DFT results

At the HSE06@PBE level, a 2D sheet of Ge4 S1 Se1 Te2 shows a theoretical VBM–CBM gap of 0.82 eV. At the HSE06 level, O3 Pb1 Zr1 [P4mm, No. 99] (lattice parameters set to PbTiO₃ values) shows a theoretical VBM–CBM gap of 3.08 eV. According to PBE, Co3 Si4 Zr1 [Pmm2, No. 25] (lattice parameters set to ZrTi₃Si₄ values) has a theoretical VBM–CBM gap of 0.00 eV. At the HSE06@PBE level, S1 Se1 Sn2 [Pmn2₁, No. 31] shows a theoretical VBM–CBM gap of 0.98 eV.